Q: What does PBEsol give for the band of the rock of CH2 bonded to C and N (mixed with the rock of CH3 bonded to C; the lower in wavenumber of 2 such; one mode per cell) at the reacting site after the step N-Hf(NH2)(NEtMe)2* + NH3 → N-Hf(NH2)2(NEtMe)* + HNEtMe (earlier: Hf(NEtMe)4 binds at N-H and loses NEtMe as HNEtMe, then NH3 replaces the grafted group's NEtMe with NH2, releasing HNEtMe) on β-Si3N4(0001) (NH2: 6.0 nm⁻², NH: 6.0 nm⁻²) (cell covering 1.5 square nanometres) (remark: not checked against measurements; the product may have lower forms; rough, from few k-points)?
A: The IR intensity per cell summed over both in-plane directions is 0.7 km/mol.